Within r²SCAN, a (101)-oriented surface of Sc<sub>2</sub>Fe<sub>3</sub>Si<sub>5</sub> in P4/mnc, #128 (ScSi termination above Si) is found to have a surface energy per unit area of 1.55 J m⁻².

A (100)-oriented surface of ZrHg<sub>3</sub> in Pm-3m, #221 (a half-occupied layer of Hg termination above ZrHg) was studied in r²SCAN, where its surface energy per unit area equals 1.01 J m⁻².